First-principles data

Cr$_{2}$GaSe$_{4}$ [Fd$\bar{3}$m], neutral Ga-on-Se antisite defect (Ga$_{Se}$), 28-atom cell, μ$_{i}$ = μ$_{i}$(pure element) | vdW-DF2 (remark: doubtful: it includes the strain energy of another functional's geometry) | formation energy 1.97 eV
Ti2NbC2N [I4mm], neutral C interstitial, 30-atom cell, from the pure elements | r2SCAN+SOC (remark: doubtful: it includes the strain energy of another functional's geometry) | formation energy 4.92 eV
In$_{3}$Ga$_{5}$Se$_{8}$ [P3m1], neutral Ga vacancy (V$_{Ga}$) (site 3 of 5), 64-atom cell, μ$_{i}$ = μ$_{i}$(pure element) | HSE06+D3(BJ) (remark: doubtful: it includes the strain energy of another functional's geometry) | formation energy 2.87 eV
Cd$_{3}$Hg$_{3}$Zn$_{2}$Se$_{8}$ [Cmm2], neutral Se vacancy (V$_{Se}$) (next to 3 Hg and 1 Zn), 32-atom cell, μ$_{i}$ = μ$_{i}$(pure element) | r2SCAN | formation energy 1.83 eV
HgZn6Te7 [P1], neutral Zn-on-Te antisite (site 6 of 7), 28-atom cell, from the pure elements | PET-MAD-S 1.6+D3(BJ) (machine-learned potential) | formation energy 3.79 eV
NbMnFeAl [F-43m], neutral Al-on-Nb antisite, 32-atom cell, from the pure elements | r2SCAN (remark: doubtful) | formation energy 0.30 eV
Cd4Hg3Se2Te5 [P1], neutral Cd vacancy (site 4 of 4), 28-atom cell, from the pure elements | LDA (remark: doubtful: it includes the strain energy of another functional's geometry) | formation energy 2.65 eV
In$_{6}$N$_{5}$As [P31m], neutral As-on-In antisite defect (As$_{In}$) (site 1 of 3), 36-atom cell, μ$_{i}$ = μ$_{i}$(pure element) | HSE06 (remark: doubtful: it includes the strain energy of another functional's geometry) | formation energy 2.74 eV
Ag$_{2}$PbGeS$_{4}$ [Ama2], neutral Ge-on-Pb antisite defect (Ge$_{Pb}$), 32-atom cell, μ$_{i}$ = μ$_{i}$(pure element) | LDA | formation energy 0.76 eV
Sr$_{2}$TiGaO$_{6}$ [Fm$\bar{3}$m], neutral O vacancy (V$_{O}$), 30-atom cell, μ$_{i}$ = μ$_{i}$(pure element) | HSE06 (remark: doubtful: it includes the strain energy of another functional's geometry) | formation energy -2.01 eV
Mg$_{4}$YPt$_{2}$ [P4$_{2}$/mnm], neutral Pt vacancy (V$_{Pt}$), 28-atom cell, μ$_{i}$ = μ$_{i}$(pure element) | MACE-MPA-0 (machine-learned potential) | formation energy 2.62 eV
Sc$_{2}$AuGa$_{3}$ [P3m1], neutral Au vacancy (V$_{Au}$), 36-atom cell, μ$_{i}$ = μ$_{i}$(pure element) | PET-OMAD-S (machine-learned potential) | formation energy 2.36 eV
Mo$_{2}$AlN [P6$_{3}$/mmc], neutral N vacancy (V$_{N}$), 32-atom cell, μ$_{i}$ = μ$_{i}$(pure element) | r2SCAN | formation energy 0.81 eV
Y$_{3}$NiGa$_{3}$Si$_{2}$ [P31m], neutral Si vacancy (V$_{Si}$), 27-atom cell, μ$_{i}$ = μ$_{i}$(pure element) | PBEsol | formation energy 1.40 eV
Ga$_{8}$TeSe$_{5}$S$_{2}$ [P3m1], neutral Se vacancy (V$_{Se}$) (site 1 of 5), 48-atom cell, μ$_{i}$ = μ$_{i}$(pure element) | r2SCAN+D3(BJ) | formation energy 3.20 eV
CsAu$_{3}$S$_{2}$ [P$\bar{3}$m1], neutral Au-on-S antisite defect (Au$_{S}$), 36-atom cell, μ$_{i}$ = μ$_{i}$(pure element) | LDA (remark: doubtful: it includes the strain energy of another functional's geometry) | formation energy 2.54 eV